Calculated properties

r2SCAN+rVV10 predicts that GeNb2O6 (C2/c) has an average volume per atom of 12 Å³/atom.

r2SCAN gives BiInSr (Pnma) a shear modulus μ of 12 GPa and an E of 33 GPa.

r2SCAN+rVV10 gives Cl4RbTl (I41/a) an enthalpy of formation of -1.4 eV/atom.

strained cells' levels (r2SCAN, without spin-orbit coupling) predicts that PSe2 (P21) has a deformation potential constant E1 for electrons of 1.6 eV.